## diamond cubic elemental silicon, boron–manganese complex (B_Si–Mn_i), charge 0, spin 2, about Cs symmetry, nucleus: Si with 4 Si at 2.35 to 2.42 Å and 1 Mn at 2.81 Å, 2.81 Å from the atom with the most spin, mean of 2 alike
r²SCAN on HSE06 geometries results
net spin within the atom's Voronoi cell: -0.008 electrons

## 4H-SiC in P63mc, B on Si's site next to interstitial H, 4H polytype, charge -1, spin 1/2, on the hexagonal site of Si, about C3v symmetry, nucleus: Si with 4 C at 1.87 to 1.91 Å, 2.55 Å from the atom with the most spin, mean of 3 alike
PBEsol on HSE06 geometries results
net spin within the atom's Voronoi cell: 0.045 electrons